DFT results

Within PBEsol, indium gallium oxide (InGa3O6) [#8] is found to have a volume per atom of 11.7 A^3/atom.